{"compound": "CrRbSe₂O₈", "space_group": "P-3, #147", "system": "on the lattice of RbCrS2O8", "method": "DFT (r2SCAN)", "mean distance to the nearest neighbour [Å]": 1.775, "mean distance from the Se site to its 4 nearest neighbours [Å]": 1.652}
{"compound": "TaNbO5", "space_group": "Cm", "system": "+4.5% shear strain between [001] and [010]", "method": "hybrid DFT (HSE06)", "mean distance to the nearest neighbour [Å]": 1.855, "shortest distance from O to its first shell of neighbours [Å]": 1.822, "longest distance from O to its first shell of neighbours [Å]": 2.086}
{"compound": "Pb₄GeTe₅", "space_group": "R-3m, #166", "method": "DFT (PBEsol)", "calculated smallest direct gap [eV]": 0.503}
{"compound": "HfSHCl", "space_group": "R3m, #160", "method": "rVV10", "volume [Å³/atom]": 17.0}